r2SCAN on r2SCAN+rVV10 geometries gives a surface Si atom (bonded to 3 N, and to F of the adsorbate; 0.4 Å below the adsorbate-free surface's top heavy atom) beside intact adsorbed SF6 on bare (0001) face of beta-Si3N4 (coverage 0.67 × 10¹⁴ cm⁻²) (remark: the surface is metastable, as it has a lower form; at best metastable, as a reacted form is lower) an atoms-in-molecules (AIM) charge on Si in the ground state of 3.03 e and a net Bader charge of the core-ionized silicon atom, core-hole charge included of 2.93 e.

GGA-PBEsol gives the band of the Mo-O stretch of O bonded to Al and Mo (one mode per cell) at the reacting site after the step O-MoF5* + H2O → O-MoF4(OH)* + HF (earlier: MoF6 binds at O-H and loses F as HF) on hydroxylated α-Al2O3(0001), with 15.3 bridging OH per nm² (1.4 nm² cell) (remark: such values missed their lab check in r2SCAN+rVV10; the product may have lower forms) a harmonic frequency of 871 cm^-1.

HSE06 hybrid DFT predicts that substitutional Ga on the Si site near the interface of Si3N4 on the polar faces of Al0.25Ga0.75N (2.8 Å into the amorphous Si3N4 from interface 2, the N face, (000-1), of Al0.25Ga0.75N against Si3N4, at a site bonded to 4 N) (remark: one site in one model; not converged with the cell's size; this method missed its lab check) has an effective Hubbard correlation energy U of the defect at charge -1 of 3.58 eV and an effective Hubbard correlation energy U of the defect at charge -2 of -0.80 eV.

HSE06-D3(BJ)//r2SCAN+rVV10 predicts that the reaction Si-H* + ZnEt2 → Si-ZnEt* + C2H6 (ligand exchange on a hydrogen-ended surface) on 4H-SiC(0001), with one H on each top Si atom (calculated in a cell of 0.98 square nanometers) (remark: on the hexagonally stacked one of this polytype's two terraces) has a calculated E_LUMO − E_HOMO of the thin slab before the step (surface states counted) of 3.44 eV, a highest occupied level of the slab relative to the vacuum level before the reaction of -6.52 eV, a slab LUMO energy relative to vacuum before the reaction step of -3.07 eV, a calculated thin-slab band gap including surface states at the transition state of 2.57 eV, a calculated thin-slab Eg including surface states after reaction and desorption of any gaseous byproduct of 3.20 eV and an ε_HOMO of the product slab relative to the vacuum level after removal of any volatile product of -6.20 eV.

r2SCAN meta-GGA gives Al on Si's site next to interstitial Cu in α-quartz SiO2 (P3221) (in its lowest form at each charge) (remark: the supercell may bias an open shell's anisotropy; not checked against measurements) a minimum principal component of the elastic dipole tensor, charge state +1, Fermi level at the valence band maximum (positive for expansion) of -0.9 eV, an intermediate principal value of the elastic dipole tensor (positive = expansive) for charge state +1, Fermi level at the VBM of 2.8 eV and a maximum eigenvalue of the elastic dipole tensor Pij for q = +1 and EF = E_VBM (positive = expansive) of 7.1 eV.

RPBE predicts that BP (F-43m) (under uniaxial tension along [110], all other stress components relaxed) (remark: not checked against measurements; in r2SCAN an instability sets in before the peak) has a nominal tensile strain at the stress maximum of 27.5 %.

r2SCAN on HSE06 geometries predicts that Nb on Hf's site next to interstitial F in monoclinic HfO2 (P21/c) (charge -2, spin 1, about C1 symmetry, nucleus: Nb with 7 O at 2.07 to 2.33 Å, part of the defect and with the most spin) has a Voronoi spin population of the atom of 1.425 electrons.

G0W0@ωB97X-D3(BJ)//ωB97X-D3(BJ) predicts that gaseous CrCp(NH2) (name: amido(cyclopentadienyl)chromium) (remark: not checked against measurements) has an IE of occupied level 13, numbered from the top with degenerate levels merged of 13.8 eV, an IE of occupied level 14, numbered from the top with degenerate levels merged of 13.9 eV, an IE of occupied level 15, numbered from the top with degenerate levels merged of 15.4 eV, an IE of occupied level 16, numbered from the top with degenerate levels merged of 17.5 eV, an IE of occupied level 17, numbered from the top with degenerate levels merged of 18.0 eV and an IE of occupied level 18, numbered from the top with degenerate levels merged of 22.5 eV.

RPBE//rev-vdW-DF2 gives the SiCl2 adsorbate on the Si termination of HfSi(210) (axis convention b < c < a) (remark: the same calculation in rev-vdW-DF2 missed its lab check) a binding energy to the surface (negative if bound) of -1.68 eV and an energy of formation from HCl(g), SiH4(g) and H2(g) of -1.77 eV.

PBE0-D3(BJ)//ωB97X-D3(BJ) gives SiH(CH3)3 + CH3SH → SiH(CH3)2(SCH3) + CH4 (gas-phase protonolysis) (remark: the same calculation in ωB97M-V missed its lab check on activation energies) an enthalpy barrier at 298 K with respect to the free reactants on the singlet potential energy surface of 195.4 kJ mol⁻¹.

RPBE gives S at the Σ5 (210)[001] symmetric tilt grain boundary in fcc Au (one solute atom per 0.76 nm²) (remark: only its sign in r2SCAN was checked against measurements) a Rice-Wang ΔW_sep per solute, no solute migration to a better surface site after cleavage (< 0 embrittling) of -1.13 eV.

r2SCAN+rVV10 with HSE06 band edges gives Cd incorporated on the Sb sublattice in stibnite Sb2S3 (substitutional on Wyckoff site 4c, surrounded by 6 sulfur atoms at a mean 2.84 Å, atoms taken from and returned to the pure elements) (remark: not checked against measurements) a formation energy (EF = Eg/2) of -0.46 eV and a stable charge state q at midgap EF of -1 e.

HSE06 hybrid DFT predicts that a Ge vacancy near the SiO2/Si0.75Ge0.25(110) interface (Si0.75Ge0.25 strained to Si) (depth in Si0.75Ge0.25 = 4.8 Å relative to interface 1, first-shell neighbours 1×Ge, 3×Si) (remark: one site in one model) has a total spin moment in charge state 0 of 0.00 μB and a shortest Si-Si distance across the vacancy in charge state 0 of 2.71 Å.

HSE06 hybrid DFT gives Ge on Y's site next to a vacancy of O in cubic Y2O3 (Ia-3) (charge -2, spin 1/2, on the Y site with 6 O at a mean 2.28 Å, about C1 symmetry, nucleus: O with 3 Y at 2.15 to 2.23 Å, 3.29 Å from the atom with the most spin) an isotropic part of the ¹⁷O hyperfine tensor of -16.2 MHz, a ¹⁷O anisotropic HFCC A_aniso (A∥ = A_iso + 2A_aniso) of -3.98 MHz, a CQ(¹⁷O) of -0.83 MHz, an asymmetry of the EFG tensor of 0.36, a Voronoi spin population of the atom of 0.038 electrons and a s-projected spin magnetization within the atom's PAW sphere of 0.002 electrons.

r2SCAN+rVV10//rev-vdW-DF2 gives the BH(a) → B(a) + H(a) dissociation step on the Ir(100) facet (remark: not checked against measurements) a ΔE_rxn (species adsorbed separately) of -0.60 eV.

r2SCAN with a full core hole gives an O atom (neighbours Ga at 1.83 Å (which has 4 O), Ga at 1.86 Å (4 O), Ga at 1.94 Å (3 O); 3.0 Å from the defect) at an O vacancy (charge 0; the missing O was bonded to 1 In and 2 Ga; nearest metals Ga at 1.6 Å, Ga at 1.7 Å, In at 2.2 Å, In at 3.3 Å and Ga at 3.5 Å) in In-Ga-O in the amorphous phase (In:Ga at. ratio 1:2) (broadening width 1 eV, energies corrected to reproduce the experimental peak in ZnO) (remark: not checked against measurements; a learned potential made the glass) an O K-edge XANES peak height (absolute cross section, peak 1 of 2) of 1.25 Mb and a σ_abs at O K-edge peak 2 of 2 of 0.42 Mb.

PBE0-D3(BJ)/SMD//B3LYP-D4 predicts that the aqueous cleavage of the Hf-O bond of Hf(OH)3-OTi(OH)3 (a cluster model of doped or mixed HfO2) by F⁻ (with 3 extra explicit water molecules and 1 M etchant, route where the new group first attaches to the metal) (remark: this method missed its lab check; includes the metal's uptake of water; the metal may hold too few waters; forms with a further bridge, which can be much lower, were left out) has an activation free energy from the separated reactants to the first transition state (Hf–F bond formation) at 25 °C of 7.7 kJ mol⁻¹, a ΔG(INT) relative to isolated reactants (bond unbroken, new metal-bound group other than H₂O, T = 25 °C) of -62.4 kJ mol⁻¹ and a relative free energy of TS2 at 25 °C (Hf-O cleavage, separated reactants taken as zero) of 1.1 kJ mol⁻¹.

r2SCAN meta-GGA predicts that an In atom (with a share of the trapped electrons; neighbours O at 2.12, 2.18, 2.25 and 2.41 Å; nearest metal In at 2.84 Å; 1.97 Å from the defect) at an O vacancy with one H 2.5 Å away (charge -1; as H on metal; the missing O was bonded to 4 In; the metals nearest to the vacant site are In at 1.9 Å, In at 2.0 Å, In at 2.5 Å, In at 2.7 Å and Ga at 3.6 Å) in underdense amorphous InGaZnO4 of density 5.53 g/cm³ (remark: such values missed their lab check, which had only other elements; a learned potential made the glass; metals trap two of the electrons, and in HSE06 such forms are almost never as stable as charge +1; includes a lasting rearrangement of the glass) has a C_Q (e²qQ/h) of ¹¹⁵In of -262 MHz and an asymmetry ηQ of the quadrupole coupling tensor of 0.88.

rev-vdW-DF2 predicts that a layer of adsorbed CH3C on the Al/Cu-terminated (101) facet of θ-CuAl2 (1.41 nm² of surface per periodic cell) (remark: not checked against measurements) has a ΔEf per adsorbate at 0.7 nm^-2 vs. CH4(g) and H2(g), mean of 2.45 eV.

a collision-limit estimate on PBE0-D3(BJ) gives the gas-phase reaction [In(OMe)]2 → 2 In(OMe) (remark: not checked against measurements) an upper-bound log10 k(p→∞) at 200 °C, with k in s⁻¹ of 2.0.

harmonic transition-state theory on optB88-vdW//rev-vdW-DF2 gives the reaction Ti(CH3)2(Cp)* → Ti(CH3)2* + (Cp)* on Si/Ti-terminated C54-TiSi2(131) (axes a < b < c) (remark: the same calculation in rev-vdW-DF2 missed its lab check on barriers; a much lower path may exist; DFT didn't follow the whole path) a log₁₀ of the forward rate constant kf (s⁻¹) at 200 °C of -0.7, a log₁₀ of the forward rate constant kf (s⁻¹) at 300 °C of 1.8, a log₁₀ of the forward rate constant kf (s⁻¹) at 400 °C of 3.5 and a log10 of the reverse reaction rate per site in s⁻¹ at unit coverages and 300 °C of -3.8.

r2SCAN with semicore states predicts that an O atom (bonded to 1 In and 2 Zn at 1.92 to 2.05 Å) in amorphous multicomponent oxide with In, Ga and Zn cations in a mole ratio of 1:1:4 (undefected host, quenched structure no. 6) (remark: such values missed their lab check; a learned potential made the glass; the sign means little, as η is near 1) has a ¹⁷O QCC (C_Q) of -4.73 MHz.

ωB97X-D3(BJ) predicts that the reactant complex of the gas-phase protolysis Cu(iPr-amd) + CH3CH(CH3)OH → Cu(CH3CH(CH3)O) + HiPr-amd (singlet; HiPr-amd: N,N'-diisopropylacetamidine, iPr-amd: N,N'-diisopropylacetamidinate) has a H–N separation for the bond created by the reaction of 1.59 Å and a Mayer bond order for the hydrogen–nitrogen bond established in the course of the reaction of 0.22.

HISS predicts that interstitial O near the interface of amorphous SiO2 on amorphous InGaZnO4 (5.7 Å into the amorphous InGaZnO4 from interface 1, bonded to 1 In + 1 O + 1 Zn at charge +2, bonded to 2 Ga + 1 In + 1 Zn at charge -2) (remark: one site in one model; a metastable level in HSE06; includes a wider rearrangement of the stack; the defect moves or rebonds away from this site; not converged with the cell's size; its depth differs with its charge; the same calculation in HSE06 missed its lab check) has a Fermi level above the amorphous InGaZnO4 VBM at which charge states -1 and -2 have equal formation energy of 1.82 eV.

optB88-vdW on rev-vdW-DF2 geometries gives an ordered monolayer of the carboxylic acid C3H6O2 (R-COOH → RCOO* + ½ H2, R = ethyl) on bare Pt(111) substrate (packing density 4.28 molecules/nm², 2 per supercell) (remark: not checked against measurements) an energy change per molecule on reaction of the gas with the uncoated surface (negative if energy is released) of -0.56 eV.

transition-state theory on r2SCAN+rVV10 predicts that the reaction Ge-S + H2 → Ge-H + H-S of one molecule with one Ge-S bond in amorphous GeS2 (at one 2.14 Å bond picked for a low product, with the attacked Ge bonded to 3 S, and the leaving S to 2 Ge at an angle of 104° to the bond) (remark: not checked against measurements; a learned potential made the glass; may be several orders of magnitude too high; the attacked bond doesn't fully break; no tunnelling or back reaction) has a log₁₀ k (k in s⁻¹, from the reactant complex, 25 °C) of -11.1 and a log10 per-bond rate (s⁻¹, equilibrated with 1 bar of gas, 25 °C) of -12.7.

r2SCAN meta-GGA gives an O atom (neighbours Zn at 2.07 Å (which has 3 O), Zn at 2.11 Å (5 O), Zn at 2.11 Å (4 O), Zn at 2.14 Å (4 O), In at 2.24 Å (6 O); 2.58 Å from the defect) at an O vacancy (charge 0; the missing O was bonded to 4 Zn; nearest metals Zn at 1.7 Å, Zn at 1.7 Å, Zn at 1.8 Å, Zn at 2.4 Å and Zn at 3.2 Å) in In-Zn-O in the amorphous phase (In:Zn at. ratio 1:5) (remark: such values missed their lab check; a learned potential made the glass) a ¹⁷O QCC (C_Q) of -1.75 MHz and an asymmetry ηQ of the quadrupole coupling tensor of 0.70.

HSE06 hybrid DFT gives a near-interfacial C_i defect in the SiO2-on-Si(001) structure (model #2) (1.3 Å into Si, measured from interface 1, 3 Si bonds (q = +1), 3 Si bonds (q = -2)) (remark: one site in one model; one charge is only metastable; this method missed its lab check) a (0/-1) charge transition level above the Si VBM of 1.46 eV, a (0/-1) charge transition level below the CBM of Si of -0.33 eV, a Fermi level above the amorphous SiO2 VBM at which charge states 0 and -1 have equal formation energy of 5.22 eV and a depth of the (0/-1) defect level below the conduction band edge of amorphous SiO2 of 2.25 eV.

scalar-relativistic r2SCAN predicts that a pair of neutral Os and Hg atoms in vacuum (zero of energy at infinitely separated atoms, lowest electronic state obtained) (remark: not checked against measurements; lacks spin-orbit coupling, which matters here) has an interatomic potential at 2 Å of 4.250 eV, an interatomic potential at 2.2 Å of 1.171 eV, an interatomic potential at 2.4 Å of -0.025 eV and an interatomic potential at 2.6 Å of -0.378 eV.

HSE06 hybrid DFT predicts that N incorporated on the O sublattice neighboring Mg incorporated on the Sc sublattice in cubic Sc2O3 (charge-state-specific ground-state geometry) (remark: the supercell may bias an open shell's anisotropy; not checked against measurements) has a minimum principal component of the elastic dipole tensor, charge state +1, Fermi level at the valence band maximum (positive for expansion) of -4.9 eV, an intermediate principal value of the elastic dipole tensor (positive = expansive) for charge state +1, Fermi level at the VBM of 4.0 eV and a maximum eigenvalue of the elastic dipole tensor Pij for q = +1 and EF = E_VBM (positive = expansive) of 6.2 eV.

RPBE//r2SCAN+rVV10 gives the reaction ZrBr4* → Zr vacancy + ZrBr4(g) at a top Zr atom (originally bonded to 6 F) on a-ZrF4 (simulation cell with a 1.39 nm² cross-section parallel to the surface) (remark: not checked against measurements; a state may be metastable; one site of one small amorphous model) a ΔE_des of the etch product of -1.49 eV.

r2SCAN with a full core hole gives an O atom (neighbours Zn at 1.98 Å (which has 4 O), Zn at 1.99 Å (4 O), In at 2.18 Å (6 O), In at 2.18 Å (6 O)) in amorphous multicomponent oxide with In, Ga and Zn cations in a mole ratio of 1:1:2 (melt-quench model no. 8, without defects, 1 eV smearing, energy calibration from the experimental ZnO peak position) (remark: such values missed their lab check; a learned potential made the glass) an oxygen K-edge XAS onset (0.25 Mb cross-section threshold) of 532.00 eV, a centre of gravity of the oxygen K-edge X-ray absorption spectrum over 528–548 eV of 538.59 eV, an E_peak (O K-edge XAS, peak 1 of 2) of 533.5 eV and an O K-edge XAS peak position (peak 2 of 2) of 537.7 eV.